Q: What does r²SCAN+rVV10 give for (0001)-oriented wurtzite-type AlN between Ru(0001) electrodes at zero bias (8 cation planes thick, hcp Ru strained to fit the film, abrupt single-domain model, with 1/3 N added for each outermost cation at its top interface, polarized toward the top interface, at the interface that the polarization points toward) (remark: not checked against measurements)?
A: The surface density of contacts between the film's N and the electrode's Ru is 12.0 per nm², the shortest distance from a film nitrogen atom to an electrode ruthenium atom is 1.96 Å, the interatomic distance averaged over N(film)···Ru(electrode) contacts is 1.97 Å, the surface density of contacts between the film's Al and the electrode's Ru is 16.0 per nm², the shortest distance from a film aluminum atom to an electrode ruthenium atom is 2.73 Å and the interatomic distance averaged over Al(film)···Ru(electrode) contacts is 2.99 Å.